DFT results

compound, space group, case, functional, remark, result, measured
ordered NiS0.5Se0.5, P-4m2, in the Pt2SSe lattice, DFT (r2SCAN), -, ⟨dNN⟩ 2.353 Å; mean distance between the nickel site and the 4 closest atoms 2.382 Å, -
HfTiAg, I4mm, -, LAK, -, electronic DOS in a window of about ±0.2 eV centered on the Fermi energy 0.373 states/eV per atom; avg. Fermi velocity vF 4.808 10⁵ m/s, -
barium gallium selenide BaGa2Se4, Cccm, (010) in-plane biaxial strain of +2.25%, hybrid DFT (HSE06), -, theoretical band-gap energy 2.81 eV, -
chalcopyrite AgGaS2, -, (100) in-plane biaxial strain of +0.8%, GW (G₀W₀@HSE06), -, theoretical band-gap energy 2.56 eV, unstrained AgGaS2 (I-42d): band gap 2.7 eV
HfTaSTe3, P3m1, -, HSE06+D3(BJ), -, E_form -0.82 eV/atom, -
potassium nickel gallium fluoride KNiGaF6, P312, parallel spin configuration, mBEEF, -, total magnetic moment per atom 0.22 μ_B/atom, -
calcium gold arsenide CaAuAs, P-62m, -, PET-OMAD-S (machine-learned potential), -, Debye temperature from elastic constants 241.4 K, -
C34H42N6NiS4, P-1, -, DFT-LDA, doubtful: the cell isn't fully relaxed, theoretical Eg^dir 0.583 eV, -